Computed values

## Cl1 I3 Pt1 (Cc, #9), species: I
r²SCAN+rVV10 results
ΔE for release of solid I: 0.10 eV per I atom
relative mass loss Δm/m_0 for the first I removal step: 10.4 %

## I5 In1 La4 (C2/m, #12)
optB86b-vdW results
remark: the crystal is unstable
ΔE for release of solid I: 1.89 eV per I atom

## Au1 Cs5 I2 Se1 (P4/nmm, #129)
r²SCAN+rVV10 results
remark: the crystal is unstable
ΔE for release of solid I: 2.77 eV per I atom

## Ta3I7 (Cmce)
rev-vdW-DF2 results
ΔE for release of solid I: 0.65 eV per I atom

## Ra3PtI4 (P63/m)
r²SCAN+rVV10 results
remark: the crystal is unstable
ΔE for release of solid I: 2.15 eV per I atom

## TlInI2 (Pmma)
r²SCAN+rVV10 results
ΔE for release of solid I: 1.02 eV per I atom
relative mass loss Δm/m_0 for the first I removal step: 22.1 %

## Ba3SnI2 (C2/m)
r²SCAN+rVV10 results
ΔE for release of solid I: 3.07 eV per I atom
relative mass loss Δm/m_0 for the first I removal step: 10.8 %

## I1 Sb1 Se1 (Pnma, #62)
r²SCAN+rVV10 results
ΔE for release of solid I: 0.62 eV per I atom
relative mass loss Δm/m_0 for the first I removal step: 38.7 %